1. Cu3 O19 Pa7 (P6₃/m, No. 176): HSE06 calculated bandgap 3.19 eV
2. Au8 Ba3 Pt7 (P6̄2m, No. 189): r2SCAN calculated bandgap 0.00 eV
3. Ag1 Li3 S6 Se2 Y4 (R3̄m, No. 166): HSE06 calculated bandgap 2.55 eV
4. Be3 Eu1 O4 (P6̄2c, No. 190): HSE06 calculated bandgap 2.46 eV
5. Mg1 O5 Si2 (Pbcn, No. 60): an optimally tuned hybrid calculated bandgap 9.09 eV
6. Zn3BeS4 (Pmn21): HSE06 calculated bandgap 4.09 eV
7. Ca1 O6 Pt3 (Cmmm, No. 65): r2SCAN calculated bandgap 0.31 eV
8. Zn4Ta2O9 (P-3c1): HSE06 calculated bandgap 4.81 eV
9. GaAlTe3 (Cm): HSE06 calculated bandgap 1.06 eV
10. Al1 Li2 Ta1 (P4mm, No. 99): r2SCAN calculated bandgap 0.00 eV
11. Mg1 P2 Sn1 (Pna2₁, No. 33): HSE06 calculated bandgap 2.18 eV
12. Br6 Pb1 Pt1 (C2/c, No. 15): DD-r²SCANH with spin-orbit coupling calculated bandgap 2.79 eV
13. B4 Br4 Sb1 (P4/nnc, No. 126): HSE06 calculated bandgap 2.23 eV
14. As1 Mg1 Rb1 (P4/nmm, No. 129): r²SCAN+rVV10 calculated bandgap 1.65 eV
15. Co3 Hf1 (Cmcm, No. 63): r2SCAN calculated bandgap 0.00 eV
16. Zn2Be3O5 (Cmc21): HSE06 calculated bandgap 5.40 eV [measured: Be0.6Zn0.4O (alloy, wurtzite, P63mc): band gap 5.01 eV]
17. Mo1 O5 Th2 (I4/m, No. 87): HSE06 calculated bandgap 1.37 eV
18. In4 S3 Se1 (Pmn2₁, No. 31): an optimally tuned hybrid with spin-orbit coupling calculated bandgap 1.92 eV
19. Cu2 O13 Ti6 (C2/m, No. 12): HSE06 calculated bandgap 2.42 eV
20. Cs2 Li4 Na1 Sb1 Te2 (P4/nmm, No. 129): HSE06+D3 calculated bandgap 1.74 eV
21. Br1 Pr1 Rb2 Te2 (P3̄m1, No. 164): HSE06 (remark: 4f levels left out) calculated bandgap 2.18 eV
22. Cd1 Hf1 Mg1 Te4 (I4̄, No. 82): HSE06 calculated bandgap 2.00 eV
23. Bi4 Ge5 O18 Pb1 (P1, No. 1): r²SCANh calculated bandgap 3.23 eV
24. Bi1 O64 Zr31 (Cm, No. 8): HSE06 calculated bandgap 2.39 eV
25. Mo6 Na2 S3 Se3 (P31m, No. 157): HSE06 calculated bandgap 0.00 eV
26. Be2 Ge3 Na1 P7 (Pmmn, No. 59): HSE06 calculated bandgap 0.64 eV
27. Cu1 La3 O3 Se2 (P4/nmm, No. 129): HSE06 calculated bandgap 2.73 eV
28. Ge1 Li1 S1 Se1 (P1̄, No. 2): HSE06 calculated bandgap 2.16 eV
29. F7 Ga1 O1 Zn3 (Imm2, No. 44): HSE06 calculated bandgap 4.54 eV
30. Ba2 Bi1 I2 K1 (P3̄m1, No. 164): HSE06 calculated bandgap 1.67 eV
31. Al2 Fe5 Ti1 (P4/mmm, No. 123): r2SCAN calculated bandgap 0.00 eV
32. Be3 Hg1 Se4 (I4̄2m, No. 121): DD-r²SCANH with spin-orbit coupling calculated bandgap 3.05 eV